Simulation summary

Formula	Space group	Method	Result
RbTi₂Cl₆	C2/m, monoclinic	r2SCAN+U+rVV10	atomic volume 28.7 Å^3/atom
ScZrRh	Cmcm, orthorhombic	r2SCAN meta-GGA	reflectance at 450 nm 48 %; reflectance at 550 nm 56 %; reflectance at 633 nm 59 %; reflectance at 650 nm 60 %
TaMoB₄	Immm, orthorhombic	r2SCAN meta-GGA	K0 316 GPa
Mg₃Rh₂IrSn₃	P6̄2m, hexagonal	r2SCAN meta-GGA	first-neighbor distance r(Mg–Ir) 2.65 Å; first-neighbor distance r(Mg–Rh) 2.73 Å; first-neighbor distance r(Ir–Sn) 2.80 Å